Computed values

Within r²SCAN, Fr₂GeCl₄ [I4/mmm, No. 139] is found to have a lowest optical phonon at the zone centre (negative if imaginary) of -159.9 cm⁻¹.
NbRuRhPt [Pmmm] was studied in PET-OMAD-S (machine-learned potential), where its lowest optical phonon at the zone centre (negative if imaginary) equals 133.2 cm⁻¹.
β′-TiNi₂Al was studied in MACE-MPA-0 (machine-learned potential), where its lowest optical phonon at the zone centre (negative if imaginary) equals 132.7 cm⁻¹.
Ca3MgPNI2 [Pm] was studied in GGA-PBEsol, where its lowest optical phonon at the zone centre (negative if imaginary) equals 55.41 cm⁻¹, its mean electronic relative permittivity equals 6.282 and its long-wavelength refractive index (mean over directions) equals 2.506.
LaNbO4 [F-43m] was studied in SevenNet-0+D3(BJ) (machine-learned potential), where its lowest optical phonon at the zone centre (negative if imaginary) equals 49.82 cm⁻¹.
Within MACE-MPA-0 (machine-learned potential), Ru3Ni2Al5 [P4/mmm] is found to have a lowest optical phonon at the zone centre (negative if imaginary) of 81.83 cm⁻¹.
Within MACE-MPA-0 (machine-learned potential), Ag₃As₁₁ [Cm, No. 8] is found to have a lowest optical phonon at the zone centre (negative if imaginary) of 39.80 cm⁻¹.
Within r²SCAN, ordered TiPtGe₀.₅Si₀.₅ [R3m, No. 160] (-2% biaxial strain in the (0001) plane) is found to have a lowest optical phonon at the zone centre (negative if imaginary) of 63.37 cm⁻¹, a mean electronic relative permittivity of 16.72 and a long-wavelength refractive index (mean over directions) of 4.089.